Calculated properties

## germanium dangling bond back-bonded to three germanium atoms near the interface of GeO2 with Ge(001) (model #2), 0.0 Å deep in Ge, measured from interface 2
DFT-HSE06 results
remark: one site in one model; this method failed its lab check on Si and SiC
effective correlation energy U_eff at charge state 0: 0.39 eV

## CF2 adsorbed on the Rh(211) surface
r2SCAN+rVV10//rev-vdW-DF2 results
remark: the same calculation in rev-vdW-DF2 missed its lab check; the slab's lower magnetic state isn't used
energy of formation from HF(g), CH4(g) and H2(g): 1.59 eV

## Re2Al intermetallic in I4/mmm, 0.2 atomic percent excess rhenium
PBEsol + transition-state theory with r2SCAN vibrations results
remark: the same calculation in r2SCAN missed its lab check on diffusion in compounds; a lower path may exist
in-plane (basal) diffusion activation energy Q at 300 °C for net transport of entire formula units (not tracer diffusion): 5.17 eV
log10[D_f.u. (cm² s⁻¹)] for net mass transport, not tracer diffusion, at 100 °C, ⊥ c: -72.1
log10[D_f.u. (cm² s⁻¹)] for net mass transport, not tracer diffusion, at 300 °C, ⊥ c: -47.7
log10[D_f.u. (cm² s⁻¹)] for net mass transport, not tracer diffusion, at 400 °C, ⊥ c: -40.9

## atom of aluminum replacing nickel at the coincidence interface joining the (110) face of NiAl to the (0001) face of ruthenium, antisite coverage of one per 0.93 nm², surface unit cells matched 8:15, relative rotation 30°, -0.2% and -2.2% strain on Ru
DFT-r2SCAN results
remark: this method missed its lab check; an idealized interface, with no sites tried inside the Ru; the conductor would break within itself first
Rice–Wang ΔW_sep per antisite atom, antisite on the NiAl fracture surface (negative = embrittling): 0.24 eV
change in the work of separation per unit area, antisite atom on the NiAl fracture surface: 0.04 J m-2

## the aqueous oxidation of the Si-Si bond of SiF3-SiH3 (a cluster model of silicon) by H2O2, 3 further explicit waters, etchant at 1 mol/L, multistep oxidation
LC-ωPBE-D3(BJ)/SMD//B3LYP-D4 results
remark: this method missed its lab check; the change with temperature is unreliable
common logarithm of the transition-state theory (TST) rate per bond per second in 1 molar etchant at 80 °C: -0.7

## TaSi2 in P6222, antisite disorder, long-range order parameter 0.90, where 1 is ordered and 0 random
DFT-PBEsol results
electronic density of states at the Fermi energy, N(E_F): 0.36 states/(eV atom)
energy per atom relative to the perfect crystal: 0.124 eV/atom

## bare β-phase Si3N4 (0001) surface, reaction Hf(NMe2)4 → Hf(NMe2)3* + NMe2* (dissociative adsorption), cell cross-section 1.50 nm² parallel to the surface
rev-vdW-DF2//r2SCAN+rVV10 results
remark: r2SCAN+rVV10 missed its lab check on barriers; a higher saddle may lie on the way; the saddle may be that of another motion
activation barrier relative to the adsorbed state: 0.78 eV
transition-state energy relative to the separated reactants: -4.83 eV

## Pb-doped polar orthorhombic HfO2 (Pca2₁) with Pb on 6.25% of cation sites and charge-compensating vacancies on 3.12% of O sites, 0 GPa, Hf30Pb2O62 quasirandom supercell, single configuration, single domain, 1-axis on the long axis, 3-axis on the polarization vector as defined from cubic fluorite
DFT-HSE06 results
remark: not checked against measurements
elastic stiffness constant C44: 91 GPa
elastic stiffness constant C55: 79 GPa
elastic stiffness constant C66: 110 GPa